Calculated properties

compound & case & functional & remark & result \\
\hline
Si(100)-2×1 saturated with one NH2 and one H per dimer (NH2 groups aligned on one side of the row) & band of the antisymmetric N-H stretch of weakly hydrogen-bonded NH2 bonded to Si (one mode per cell) at the reacting site after the step N-H* + MoO2Cl2 → N-MoO2Cl* + HCl, 1.2 nm² cell & rev-vdW-DF2 & the product may have lower forms & mean length of the stretching bonds 1.020 Å \\
bare ruthenium (0001) substrate & band of the symmetric C-H stretch of CH3 bonded to C (one mode per cell) at the reacting site after the step EtSH → SEt* + H* (EtSH dissociates at a bond to H), 1.0 nm² cell & r2SCAN+rVV10 & the product may have lower forms & mean length of the stretching bonds 1.093 Å; Cartesian force constant between the bond's two atoms (along the bond) 29.9 eV/Å² \\
bare Mo(110) & band of the symmetric Mo-F stretch of F bonded to three Mo (one mode per cell) at the reacting site before the step F* + H* → HF (earlier: HF dissociates at a bond to H), 1.1 nm² cell & r2SCAN+rVV10 & - & mean length of the stretching bonds 2.213 Å; Cartesian force constant between the bond's two atoms (along the bond) 4.7 eV/Å² \\
α-cristobalite SiO2(101) with a single-silanol density of 4.9 nm⁻² & band of the O-H stretch of OH bonded to Mo (one mode per cell) at the reacting site after the step O-MoCl4* + H2O + H2O → O-MoCl3(OH)* + HCl + H2O (earlier: MoCl5 binds at O-H and loses Cl as HCl), 1.6 nm² cell & rev-vdW-DF2 & the product may have lower forms & mean length of the stretching bonds 0.981 Å \\
β-Si3N4(0001) surface terminated with 6.0 NH2 and 6.0 NH per nm² & band of the symmetric N-H stretch of hydrogen-bonded NH2 bonded to Si (one mode per cell) at the reacting site after the step N-H* + HfCp(NMe2)3 → N-Hf(C5H5)(NMe2)2* + HNMe2, 1.5 nm² cell & rev-vdW-DF2 & the product may have lower forms & mean length of the stretching bonds 1.026 Å \\
hydroxylated monoclinic HfO2(-111), with 2.3 terminal OH and 2.3 bridging OH per nm² & band of the Hf-Cl stretch of Cl bonded to Hf (mixed with the skeletal bend at Hf bonded to three Cl and three O; skeletal bend at Hf bonded to Cl and six O; one mode per cell) at the reacting site before the step O-HfCl3* + H2O → O-HfCl2(OH)* + HCl (earlier: HfCl4 binds at O-H and loses Cl as HCl), 1.3 nm² cell & rev-vdW-DF2 & - & mean length of the stretching bonds 2.356 Å \\
hydroxylated α-Al2O3(0001), with 15.3 bridging OH per nm² & band of the C-H stretch of CH3 bonded to O (one mode per cell) at the reacting site after the step O-H* + Hf(MeCp)2Me(OMe) → O-Hf(MeCp)2(OMe)* + CH4, 1.4 nm² cell & r2SCAN+rVV10 & the product may have lower forms & mean length of the stretching bonds 1.098 Å; Cartesian force constant between the bond's two atoms (along the bond) 28.1 eV/Å² \\
otherwise H-covered Ge(110) & band of the Ge-H stretch of GeH bonded to three Ge (2 modes per cell) at the reacting site after the step SiH2Cl2(g) → SiHCl2* + H* (at two bonded surface atoms (bare Ge and bare Ge)), 1.4 nm² cell & rev-vdW-DF2 & the product may have lower forms & mean length of the stretching bonds 1.556 Å \\